Simulation summary

r2SCAN meta-GGA run on monoclinic MnPbF5 [C2/c] finished: net magnetic moment μ = 0.00 μ_B/atom
DFT (PBEsol) run on monoclinic Mg4GeSnO8 [P2/m] finished: static ε_r = 12.0
PBE+D3(BJ) run on HfTiS4 [P-3m1], +2.4% uniaxial strain along [0001] finished: average lateral strain = -0.097 %
DFT-LDA run on TiPtSe4 [P2/m] finished: V/N = 20.5 Å3/atom